When copper germanium sulfide [#36] is calculated with r2SCAN meta-GGA, the volume is 18.3 Å³ per atom.
We ran rSCAN on double perovskite Ba2MgWO6 [Fm-3m] and found that its E_f is -2.99 eV/atom.
We ran rev-vdW-DF2 on HfN3NbZr [#156] (-1.5% biaxial strain in the (0001) plane) and found that its volume is 11.3 Å³ per atom.
We ran HSE12s on GaTaV [#74] and found that its Θ_D (elastic) is 443.1 K.
We ran DFT (PBEsol) on LaCu2BiO2Te2 [P4mm] and found that its volume is 19.3 Å³ per atom.
We ran r²SCAN+SOC on AlTaZn6 [#123] and found that its volume is 14.7 Å³ per atom.
When Ba3BeN2Se [#123] is calculated with r2SCAN meta-GGA (remark: without LO-TO splitting), the top zone-centre optical mode is 1134 cm^-1.
When alpha-oxygen [#12] (at 3 GPa) is calculated with rVV10, the minimum optical phonon frequency ω_min at the Γ point (imaginary modes negative) is 46.76 cm^-1.
We ran HSE06+D3 on H2SeTeTl2 [#2] and found that its volume is 28.6 Å³ per atom.
We ran mBEEF on Ca4Ag3AuSb4 [Imm2] and found that its volume is 26.0 Å³ per atom.
We ran rev-vdW-DF2 on Cs3AuI2 [I4/mmm] and found that its reciprocal of the direction-averaged inverse hole effective mass is 1.255 m0.
We ran DFT (PBEsol) on LuCoC2 [Amm2] (+0.75% shear strain between [001] and [010]) (remark: doubtful: the differences between the cells may be largely numerical noise or rounding; without LO-TO splitting) and found that its top zone-centre optical mode is 1325 cm^-1.
We ran HSE06 hybrid DFT on GaHf2N [#166] and found that its calculated band gap E_g is 0.00 eV.
When AcCsS2 [#166] is calculated with r2SCAN meta-GGA, the calculated band gap E_g is 3.04 eV.
When KNa3Te2 [P-4m2] is calculated with PET-OMat-S (machine-learned potential), the volume is 36.4 Å³ per atom.
We ran DFT (PBEsol) on FrAg3S2 [P-3m1] and found that its E_f is -0.41 eV/atom.
When O7Sc3Ta [#20] is calculated with DFT-LDA, the calculated E_g^dir is 3.462 eV.
We ran HSE06 hybrid DFT on Al2LuO6Sc [#146] (remark: doubtful: it includes the strain energy of another functional's geometry) and found that its mixing enthalpy with respect to R3 LuSc3O6 and R3 LuAl3O6 is -18.37 meV/atom.
We ran HSE06 hybrid DFT on AsKP2Zn4 [#123] (on the lattice of RbZn4P2As) (remark: without LO-TO splitting) and found that its top zone-centre optical mode is 308 cm^-1.
When C2NbVW2 [#6] is calculated with r²SCAN+rVV10, the electronic density of states near the Fermi level (within about 0.2 eV) is 0.425 states/eV per atom.
When Al2C4Mo3W3 [#156] is calculated with MS1 (remark: doubtful: it includes the strain energy of another functional's geometry), the E_f is 0.16 eV/atom.
We ran SCAN0 on Cd3MgS3Se [#156] (-2.4% biaxial strain in the (0001) plane) and found that its calculated E_g^dir is 2.790 eV.
We ran PET-OMat-S (machine-learned potential) on Au2BaSe4Si [#23] and found that its G_VRH is 8.49 GPa, its Young's modulus E in the Hill approximation is 22.96 GPa, its Poisson's ratio (Voigt–Reuss–Hill average) is 0.352, its polycrystalline longitudinal sound velocity is 2.419 km/s, its polycrystalline transverse sound velocity is 1.156 km/s and its Θ_D (elastic) is 126.6 K.
We ran HSE06 hybrid DFT on sodium gallium hydride [#216] and found that its CBM effective mass is 0.50 m0.
We ran PET-MAD-S 1.6 (machine-learned potential) on CuRu3Si2 [#123] and found that its G_VRH is 106.1 GPa, its Young's modulus E in the Hill approximation is 274.0 GPa, its C11 is 367.0 GPa, its C12 is 160.5 GPa, its C13 is 154.8 GPa and its C33 is 303.4 GPa.
When H6In2Ra [#160] is calculated with r²SCAN+SOC, the E_f is 0.04 eV/atom.
We ran DFT (PBEsol) on Al2GaP3 [#119] (at 0.5 GPa) and found that its calculated E_g^dir is 1.728 eV.
We ran LAK on Al4As3GaN2 [#119] (on the lattice of GaAl4N2P3) and found that its calculated band gap E_g is 0.00 eV.
We ran PET-MAD-S 1.6 (machine-learned potential) on InGaAs2 [P3m1] and found that its Tr(κ_L)/3 at 300 K is 14.38 W m-1 K-1, its κ_L (⊥ c, 300 K) is 15.67 W m-1 K-1, its κ_L,c(300 K) is 11.82 W m-1 K-1 and its isotopically pure lattice thermal conductivity κ_pure at 300 K, averaged over x, y and z is 14.49 W m-1 K-1. As measured, In0.5Ga0.5As (alloy, F-43m) has a thermal conductivity of 0.05 W/(cm K) (polycrystal, lattice part, minimum of the alloy series).
We ran r2SCAN meta-GGA on Al8NiTi2 [#123] and found that its ρ_calc is 3.651 g/cc, its mean NN distance is 2.610 Å, its unit cell dimension a is 4.011 Å, its cell parameter along the c axis is 10.47 Å and its avg. NN distance at the Ti site (12 neighbors) is 2.811 Å.
We ran OFR2 on CoRu5Ta2 [#139] and found that its electronic density of states near the Fermi level (within about 0.4 eV) is 1.088 states/eV per atom.
We ran PBE0-1/3 on RbSe2Ta [#187] and found that its calculated E_g^dir is 2.139 eV.